hexagonal ordered AlSb0.5As0.5 (P-6m2, No. 187) / sX-LDA / calculated energy band gap 0.00 eV
Sr3BiO6 (R-3), -0.5% uniaxial strain along [0001] / LDA / E(ε) − E(0) 0.142 meV per atom / stress along the uniaxial loading direction (positive for tension) -0.397 GPa
trigonal NiCu5 (P-3m1, No. 164) / RPA@PBEsol (remark: doubtful: it includes the strain energy of another functional's geometry) / formation energy per atom 0.02 eV atom⁻¹
cubic ScPd2Cd (Fm-3m, No. 225) / MS2 / calculated energy band gap 0.00 eV